Ga5P4Sb(100) surface (space group No. 82), film 17.6 angstroms in thickness
functional: DFT-LDA
ionization energy: 4.87 eV

InGa2P3 (space group C2/m), (100) surface, 11.9 Å film
functional: DFT (PBEsol)
ionization energy: 4.60 eV

Ge4S2SeTe(11-20) surface (space group No. 160), film 3.9 angstroms in thickness
functional: hybrid DFT (HSE06)
ionization energy: 5.32 eV

ZnVSrF6(11-20) surface (space group No. 149), film 10.8 angstroms in thickness
functional: DFT (r2SCAN)
ionization energy: 3.73 eV